First-principles data

Calculations on a substitutional nitrogen impurity (N_O) in low-density (5.24 g cm⁻³) amorphous InGaZnO₄ (O site originally coordinated by Ga (1.87 Å) and two In (2.11 and 2.15 Å)) with r²SCAN (remark: a learned potential made the glass; not checked against measurements, and a related check on crystals missed; a single hole may be bound too weakly; one site in one model) yield a transition level below conduction band (+1/0) of 0.93 eV, a transition level below conduction band (0/-1) of 0.98 eV, a transition level above valence band (+1/0) of 0.48 eV and a transition level above valence band (0/-1) of 0.42 eV.

With DD-RSH-CAM, we obtain for a Br_O center in low quartz (silica) (remark: a charge may not be stable; this method missed its lab check on levels) a zero phonon line (hole capture at charge 0) of 7.55 eV, a relaxation energy (hole capture at charge 0) of 3.22 eV, a mean phonon energy (hole capture at charge 0) of 63 meV, a lower bound on the Huang Rhys factor (hole capture at charge 0) of 51.4, a classical barrier to nonradiative capture (hole capture at charge 0) of 1.46 eV and an emission peak if radiative (hole capture at charge 0) of 4.33 eV.